First-principles data

AlN, titanium atom occupying an aluminum lattice site neighboring a silicon atom occupying an aluminum lattice site, charge 0, spin 1, about C1 symmetry, nucleus: Al with 4 N at 1.83 to 1.90 Å, 3.16 Å from the atom with the most spin by r2SCAN on HSE06 geometries → quadrupole coupling eQVzz/h of ²⁷Al -4.04 MHz, net spin on the atom (in its Voronoi cell) 0.010 electrons
α-Al₂O₃, gold atom occupying an aluminum lattice site, charge 0, spin 1, about C3 symmetry, nucleus: Al with 6 O at 1.84 to 1.97 Å, 2.85 Å from the atom with the most spin, mean of 3 alike by r2SCAN on HSE06 geometries → quadrupole coupling eQVzz/h of ²⁷Al -1.96 MHz, net spin on the atom (in its Voronoi cell) -0.003 electrons